First-principles data

Sn5Ce3(221) (space group Cmcm, no. 63)
functional: r2SCAN meta-GGA
electron work function: 3.81 eV

V2AlN (space group P63/mmc), (10-10) surface
functional: DFT (PBEsol)
electron work function: 4.06 eV

SnGa2Fe8(20-1) (space group C2/m, no. 12)
functional: r2SCAN meta-GGA
electron work function: 4.51 eV

Sn2InFe3(20-21) (space group P6/mmm, no. 191)
functional: r2SCAN meta-GGA
electron work function: 4.23 eV

GaSc2C(10-10) (space group P63/mmc, no. 194)
functional: r2SCAN meta-GGA
electron work function: 2.76 eV

molybdenum monoboride(114) (space group I41/amd, no. 141)
functional: DFT (PBEsol)
electron work function: 4.57 eV

Pt8Si2B (space group C2/m), (40-1) surface
functional: r2SCAN meta-GGA
electron work function: 5.25 eV

A15 AuNb3(321)
functional: r2SCAN meta-GGA
electron work function: 3.92 eV

Cd6Pd(101) (space group Cmcm, no. 63)
functional: r2SCAN meta-GGA
electron work function: 4.10 eV

Ni2TaGa (space group Fm-3m), (331) surface, no spin
functional: r2SCAN meta-GGA
electron work function: 4.78 eV

CaAuGa (space group Pnma), (101) surface
functional: r2SCAN meta-GGA
electron work function: 2.96 eV

Sn2Pb2As3(0001) (space group R-3m, no. 166)
functional: r2SCAN+rVV10
electron work function: 4.76 eV

Mo7Ti(111) (space group P4/mmm, no. 123)
functional: r2SCAN meta-GGA
electron work function: 3.99 eV

Ga2PdLu(021) (space group Cmcm, no. 63)
functional: r2SCAN+rVV10
electron work function: 3.82 eV

AlTa3(211) (space group Pm-3n, no. 223)
functional: r2SCAN meta-GGA
electron work function: 4.02 eV

Hf2NdN3(10-11) (space group P-3m1, no. 164)
functional: r2SCAN meta-GGA
electron work function: 2.58 eV

CaTh3P4 (space group Cmmm), (201) surface
functional: r2SCAN+rVV10
electron work function: 2.97 eV

OsTh3Te2(131) (space group C2/m, no. 12)
functional: r2SCAN meta-GGA
electron work function: 3.30 eV

Ir2Fe(013) (space group Immm, no. 71)
functional: r2SCAN meta-GGA
electron work function: 5.31 eV

PtHfSi(101) (space group Pnma, no. 62)
functional: r2SCAN meta-GGA
electron work function: 3.95 eV

Pd2PbO4(110) (space group I41/a, no. 88)
functional: r2SCAN meta-GGA
electron work function: 5.57 eV

Ce3Ga (space group Pm-3m), (111) surface
functional: r2SCAN meta-GGA
electron work function: 3.15 eV

CoFe4Th(11-20) (space group P-6m2, no. 187)
functional: r2SCAN meta-GGA
electron work function: 3.81 eV

Al2PrSi2(10-13) (space group P-3m1, no. 164)
functional: r2SCAN+rVV10
electron work function: 4.22 eV

CuZr4P(332) (space group P4/mcc, no. 124)
functional: r2SCAN meta-GGA
electron work function: 3.84 eV

Fe2CoB2 (space group Cmmm), (101) surface
functional: r2SCAN meta-GGA
electron work function: 5.01 eV

Cu4YSi2(131) (space group Cmmm, no. 65)
functional: r2SCAN meta-GGA
electron work function: 4.49 eV

Al3AuHf2(10-14) (space group R-3m, no. 166)
functional: r2SCAN meta-GGA
electron work function: 4.32 eV

Ga7Cu2Rh(103) (space group P4/mnc, no. 128)
functional: r2SCAN meta-GGA
electron work function: 4.49 eV

MnGe2(312) (space group I4/mcm, no. 140)
functional: r2SCAN meta-GGA
electron work function: 4.17 eV

Pd2Se3 (space group Pbcn), (101) surface
functional: r2SCAN+rVV10
electron work function: 5.26 eV

La2CaSb2(110) (space group I4/mmm, no. 139)
functional: r2SCAN+rVV10
electron work function: 2.76 eV